Calculated properties

amorphous gallium zinc oxide with an atomic Ga:Zn ratio of 2:1, Ga atom (neighbours O at 1.82, 1.83, 1.84 and 2.05 Å; nearest metal Ga at 3.01 Å; 2.62 Å from the defect) at an O vacancy (charge +2; the missing O was bonded to 2 Ga and 1 Zn; nearest metals Zn at 1.8 Å, Ga at 2.1 Å, Ga at 2.6 Å, Zn at 3.0 Å and Ga at 3.3 Å)
functional: r²SCAN ΔSCF
remark: not checked against measurements; a learned potential made the glass; without the cell's charged background, about 0.2 eV higher per unit of positive charge
Ga 2p binding energy relative to the average for gallium in the defect-free film: 0.39 eV

amorphous indium gallium oxide with an atomic In:Ga ratio of 1:2, O atom (bonded to 2 Ga; 3.40 Å from the defect) at an O vacancy holding one H (charge -1; as H on metal; the missing O was bonded to 3 Ga; nearest metals Ga at 1.9 Å, Ga at 2.2 Å, Ga at 2.5 Å, Ga at 2.5 Å and Ga at 2.9 Å)
functional: LAK on r²SCAN geometries
remark: such values missed their lab check; a learned potential made the glass; metals trap two of the electrons, and in HSE06 such forms are almost never as stable as charge +1; includes a lasting rearrangement of the glass
¹⁷O quadrupole coupling constant (C_Q): -5.82 MHz

gaseous Ti(NMe2)2(OH)2, name: bis(dimethylamido)dihydroxotitanium
functional: G0W0@ωB97X-D3(BJ)//ωB97X-D3(BJ)
remark: not checked against measurements
EB of occupied level 13 (numbered from the HOMO, degenerate levels grouped): 16.0 eV
EB of occupied level 14 (numbered from the HOMO, degenerate levels grouped): 19.8 eV
EB of occupied level 15 (numbered from the HOMO, degenerate levels grouped): 22.8 eV
EB of occupied level 16 (numbered from the HOMO, degenerate levels grouped): 27.0 eV
EB of occupied level 17 (numbered from the HOMO, degenerate levels grouped): 29.5 eV

tungsten carbide (P6̄m2), Cd diffusion by exchange with a vacancy, W-site substitutional–vacancy pair, vacancy also on the W site
functional: PBEsol on r²SCAN geometries
remark: not checked against measurements
solute–vacancy binding enthalpy at 0 K (positive when the pair is bound): 1.01 eV

beta-gallium oxide (C2/m), defect pair of a Li-on-Ga substitution and a F-on-O substitution (Li_Ga–F_O), charge +2, spin 3/2, on the Ga site with 4 O at a mean 1.84 Å and the O site with 4 Ga at a mean 2.01 Å, about Cs symmetry, nucleus: Ga with 6 O at 1.93 to 2.06 Å, 2.02 Å from the atom with the most spin, mean of 2 alike
functional: r²SCAN on HSE06 geometries
remark: the ground state is unsure
CQ(⁶⁹Ga): 11.8 MHz
Voronoi atomic spin population ρ: -0.008 electrons

the reaction CH3CH(CH)NC(CH3)NCH(CH2)CH3* + O* → CH3CH(CH)NC(CH3)NCH(CH)CH3* + OH* on Co(0001)
functional: harmonic transition-state theory on RPBE//rev-vdW-DF2
remark: the barrier may be far too high, as the path may not begin at the reactant's lowest pose
log10 of the site-normalized forward rate constant in s⁻¹ at unit coverages, 200 °C: 1.6
log10 of the site-normalized forward rate constant in s⁻¹ at unit coverages, 300 °C: 3.6
log10 of the site-normalized forward rate constant in s⁻¹ at unit coverages, 400 °C: 5.1
log10(k_rev/s⁻¹) at 300 °C, per site at unit coverages: 3.7

sapphire (alumina), defect pair of an Y-on-Al substitution and a Si-on-Al substitution (Y_Al–Si_Al), charge 0, spin 1/2, about C3 symmetry, nucleus: Y with 6 O at 2.14 to 2.17 Å, part of the defect, 2.78 Å from the atom with the most spin
functional: HSE06
remark: this charge is never the stable one; the isotropic part lacks core polarization
A_iso(⁸⁹Y): -2.79 MHz
A_dip(⁸⁹Y) (A∥ = A_iso + 2A_dip): -1.33 MHz

amorphous Ga-Zn oxide (Ga:Zn = 5:1), O atom (bonded to 2 Ga and 1 Zn; 3.75 Å from the defect) at an O vacancy (charge 0; the missing O was bonded to 3 Ga; nearest metals Ga at 1.5 Å, Ga at 1.8 Å, Ga at 2.4 Å, Zn at 3.2 Å and Ga at 3.5 Å)
functional: LAK on r²SCAN geometries
remark: such values missed their lab check; a learned potential made the glass
¹⁷O quadrupole coupling constant (C_Q): 5.94 MHz

perovskite BaTiO₃/BaZrO₃ (001) superlattice, 1 and 1 cation planes in turn, stress-free, space group Pmc21, pseudocubic axes a ≤ b, single domain at 0 K and fixed strain
functional: LDA
remark: the same calculation in r2SCAN+rVV10 missed its lab check; the cell is polar, so this may be a frozen ferroelectric's response
smallest principal static dielectric constant εs,min: 29.7
middle principal value of the diagonalised static permittivity tensor: 37.7
static relative permittivity εr (maximum principal value): 57.4

OH⁻-mediated Si–N bond breaking in the Si(OH)₃-NH₂ cluster model of silicon nitride in water, with 6 extra explicit water molecules and 1 M etchant, via an associative route
functional: PBE0-D3(BJ)/SMD//B3LYP-D4
remark: this method missed its lab check; ωB97M-V's Si-N barriers are far below those from measured etch rates
activation free energy at 25 °C (largest rise from the reactants or any earlier minimum): 53.2 kJ/mol
log₁₀(k_TST/s⁻¹) per bond (25 °C, [etchant] = 1 M): 3.5

cubic gallium antimonide, Cu-on-Ga substitution (Cu_Ga), minimum-energy configuration at every charge state
functional: DD-r²SCAN
remark: not checked against measurements
relaxation volume at charge -2, Fermi level at the top of the valence band: -7.9 Å3
defect relaxation volume in charge state -2 at EF = E_CBM: -54.4 Å3
strain derivative of the defect formation energy, dE_f/dε, for biaxial tension in the (001) plane, q = -2, EF at the VBM: 31 meV/%
strain derivative of the defect formation energy under uniaxial tension along [110], charge state -2, Fermi level at the VBM: 15 meV/%

C2H5SH* on an otherwise adsorbate-free Re(0001) facet, coverage 0.95 × 10¹⁴ cm⁻², molecular state
functional: rev-vdW-DF2
remark: at best metastable, as a reacted form is lower in r2SCAN+rVV10
d_min(S_ads-Re_surf): 2.39 Å

bare (100)-oriented copper surface, Cl atom (in Cl5Si2; bonded to Si; Cl-Si 2.08 Å) of reacted Si2Cl6 (split into Cl5Si2 (on Cu) and Cl (on Cu)), areal coverage of 0.99 per square nanometer
functional: r²SCAN ΔSCF on r²SCAN+rVV10 geometries
remark: not checked against measurements; other products may be lower
Cl 2p3/2 binding energy shift relative to Cl bonded to Si in gas-phase Si₂Cl₆ (work function of the adsorbate-free surface added): -2.04 eV
Cl 2p3/2 BE shift, initial-state part (adsorbate-free surface WF added, reference: Cl bonded to Si in gas-phase Si₂Cl₆): 0.23 eV
Cl 2p3/2 BE shift due to final-state effects, referenced to Cl bound to Si in Si₂Cl₆ vapor (WF of the adsorbate-free surface added to the BE): -2.27 eV

bare InP(110), F atom (bonded to 2 In of the surface; one of 2 alike) of reacted ClF3 (split into Cl (on In and P), 2 × F (on In) and F (on P)), coverage 0.68 per nm²
functional: r²SCAN ΔSCF on r²SCAN+rVV10 geometries
remark: its lab check passed, but had no case like this; other products may be lower
F 1s binding energy (referenced to the vacuum level of the adsorbate-free surface, calibrated to one measured line): 689.02 eV

SiH3(NMe2) adsorbed on bare Si(111), with adatoms and rest atoms (2×2), coverage 0.65 per nm², reacted: split into SiH3 (on Si) and C2H6N (on Si), 1 Si-N bond opened
functional: r²SCAN+rVV10
remark: this method missed its lab check; other products may be lower
reactive adsorption energy from the gas (negative if exothermic): -2.11 eV

cluster of 6 bismuth atoms on an octahedrally coordinated (1T) PtSe₂ monolayer, most stable three-dimensional or standing geometry
functional: r²SCAN+rVV10
minimum Bi-Bi interatomic distance in the cluster: 2.98 Å
d_min to surface Se: 3.27 Å
net Bader charge of the cluster: 0.36 e
ms of the cluster (Hirshfeld, net): 0.0 μ_B
adhesion energy relative to the free cluster frozen in its supported geometry (positive = bound): 1.31 eV

amorphous 1:1:2 indium-gallium-zinc oxide, In atom (neighbours O at 2.04, 2.05, 2.07 and 2.14 Å; nearest metal Zn at 3.03 Å; 2.16 Å from the defect) at an O vacancy (charge +2; the missing O was bonded to 1 In, 1 Ga and 1 Zn; nearest metals In at 2.2 Å, Ga at 2.3 Å, Zn at 2.4 Å, Zn at 3.2 Å and Zn at 3.3 Å)
functional: r2SCAN
remark: not checked against measurements; a learned potential made the glass; without the cell's charged background, about 0.2 eV higher per unit of positive charge; with the core hole its sign may differ
initial-state In 1s core-level binding energy shift relative to the In average in the defect-free film: 0.90 eV
In 1s binding energy shift without final-state effects, relative to the same atom in the absence of the defect: 0.95 eV

monoclinic HfO2 (P21/c), Ba on Hf's site next to N on O's site, charge +2, spin 1/2, on the O site with 3 Hf at a mean 2.08 Å, about C1 symmetry, nucleus: N with 2 O at 1.34 to 1.36 Å, 2 Hf at 2.26 to 2.67 Å and 1 Ba at 2.85 Å, part of the defect and with the most spin
functional: r²SCAN on HSE06 geometries
¹⁴N NQCC: 5.21 MHz
Voronoi atomic spin population ρ: 0.605 electrons

HfN (Fm-3m), K on Hf's site, rich limits set by the pure elements or spontaneous vacancies, ignoring other compounds
functional: r2SCAN
remark: not checked against measurements
solution energy of K under Hf-rich conditions, relative to bulk K: 3.24 eV
solution energy of K under N-rich conditions, relative to bulk K: 2.35 eV

gaseous PdCl2(tmeda)⁻, doublet, anion of: dichloro(tetramethylethylenediamine)palladium
functional: ωB97X-D3(BJ)
center–ligand internuclear distance R(Pd–Cl): 2.483 Å
center–ligand internuclear distance R(Pd–N): 2.346 Å
Cl–Pd–Cl interatomic angle: 107 degrees
minimum bond angle θ(Cl–Pd–N): 88 degrees
∠(Cl–Pd–N)_max: 163 degrees
N–Pd–N interatomic angle: 78 degrees

bixbyite In2O3 (Ia-3), Ga on In's site next to interstitial O, charge +1, spin 1/2, on the In site with 6 O at a mean 2.19 Å, about C1 symmetry, nucleus: O with 1 Ga at 1.96 Å and 3 In at 2.18 to 2.29 Å, 2.57 Å from the atom with the most spin
functional: HSE06
remark: the sign means little, as η is near 1
eQV_zz/h at the ¹⁷O nucleus: 2.15 MHz
EFG asymmetry parameter η: 0.96

trimolybdenum silicide (Pm3̄n), N interstitial (Nᵢ), NH₃/H₂ atmosphere at 1 bar per gas, in the absence of compound formation
functional: r²SCAN+rVV10 on rescaled r²SCAN geometries
remark: not checked against measurements
common logarithm of the equilibrium N-to-host atom ratio in solid solution at 100 °C: -37.8
common logarithm of the equilibrium N-to-host atom ratio in solid solution at 400 °C: -20.1
common logarithm of the equilibrium N-to-host atom ratio in solid solution at 800 °C: -11.7

bare Mo(110), Mg atom (bonded to 4 C, and to 3 Mo of the surface) of intact adsorbed MgCp2, coverage 0.89 per nm²
functional: PBEsol ΔSCF on r²SCAN+rVV10 geometries
remark: its lab check passed, but had no case like this; partly dissociated, with a bond stretched by over 18%; its calibration, in a metal, may not carry over
EB(Mg 2p3/2) (EF = 0, calibrated to one experimental line): 49.71 eV

MoO₂Br₂(a) + Si(a) → MoO₂Br(a) + SiBr(a) on Mo₅Si₃(110) (Si-terminated)
functional: rev-vdW-DF2
remark: this method puts whole depositions too far uphill
surface reaction energy ΔE, each adsorbate in its own cell: -0.52 eV

monoclinic zirconia, defect pair of the F interstitial and a N-on-O substitution (Fᵢ–N_O), charge -1, spin 1/2, on the O site with 3 Zr at a mean 2.09 Å, about C1 symmetry, nucleus: N with 3 Zr at 2.12 to 2.18 Å and 1 F at 2.16 Å, part of the defect and with the most spin
functional: HSE06
remark: this charge is never the stable one
¹⁴N A-tensor eigenvalue of smallest magnitude: -11.0 MHz
¹⁴N HFC principal value Aii (second largest in magnitude): -11.6 MHz
largest-magnitude principal component of the nitrogen-14 hyperfine interaction: 100 MHz
core spin-polarisation contribution to the ¹⁴N Fermi contact term: -38.5 MHz

AlAs (F-43m), interstitial H at the As core of the 30° Shockley partial, Burgers vector 1/6⟨112⟩, line along ⟨110⟩, glide plane (111), core structure: glide set, with its core atoms paired along the line, one defect per 16.1 Å of line
functional: r2SCAN
remark: not checked against measurements
ε(+1/-1) − E_VBM in the bulk: 0.81 eV

FeF₃ (bulk) (R-3c), etch reaction FeF3(s) + HBr(g) → FeF2Br(g) + HF(g)
functional: ωB97M-V//r²SCAN+rVV10
remark: only r2SCAN+rVV10 has a lab check's verdict
overall reaction energy per atom removed: 2.59 eV

IrO₃/Ir(100) adsorption system
functional: detailed balance with unit sticking on RPBE//rev-vdW-DF2
remark: the same calculation in rev-vdW-DF2 missed its lab check on binding energies; some starts fell apart, so it may be short-lived
log10 k_des (s⁻¹) at 200 °C: -6.8
log10 k_des (s⁻¹) at 300 °C: -2.4
log10 k_des (s⁻¹) at 400 °C: 0.7

interstitial H in the HfO₂/Si(001) interface region, 0.5 Å into the Si from interface 2, the lower (001) face of Si against HfO2, bonded to 1 O at charge +1, bonded to 2 Hf at charge -1
functional: r2SCAN
remark: one site in one model; its depth differs with its charge; the same calculation in HSE06 missed its lab check
Et − Ev (+1/-1), Si: 0.59 eV

interstitial oxygen near the interface between amorphous HfO₂ and the underlying amorphous In₃GaZn₂O₈, 5.4 Å from interface 2 in a-In₃GaZn₂O₈, bonded to 2 O for q = +2 and to 2 In + 1 Zn for q = -2
functional: HSE06
remark: one site in one model; a metastable level; the glass itself may hold the carrier; includes a wider rearrangement of the stack; the defect moves or rebonds away from this site; not converged with the cell's size; its depth differs with its charge; this method missed its lab check; includes rebonding
1D configuration coordinate offset ΔQ, charge states 0/-1: 21.8 amu^½ Å

single Hf adatom on a clean TiN(111) slab terminated by Ti
functional: rev-vdW-DF2
remark: the program warned about an electronic state
d(ad–Ti), shortest, most stable site: 2.74 Å
perpendicular height over the clean surface's highest atom, in the most favorable site: 2.12 Å
Bader partial charge at the energetically preferred site: -0.26 e
adatom spin moment magnitude (Hirshfeld) at the preferred adsorption site: 0.81 μ_B

gaseous ZnMe2(thf), name: dimethyl(tetrahydrofuran)zinc
functional: G0W0@ωB97X-D3(BJ)//ωB97X-D3(BJ)
remark: not checked against measurements
EB of occupied level 20 (numbered from the HOMO, degenerate levels grouped): 20.5 eV
EB of occupied level 21 (numbered from the HOMO, degenerate levels grouped): 21.0 eV
EB of occupied level 22 (numbered from the HOMO, degenerate levels grouped): 21.2 eV
EB of occupied level 23 (numbered from the HOMO, degenerate levels grouped): 24.1 eV
EB of occupied level 24 (numbered from the HOMO, degenerate levels grouped): 25.2 eV
EB of occupied level 25 (numbered from the HOMO, degenerate levels grouped): 32.4 eV